SiC [P63mc], 4H polytype, in tension along [0001], other stresses relaxed | r²SCAN (remark: not checked against measurements) | engineering strain at the peak of the tensile stress–strain curve: 15 %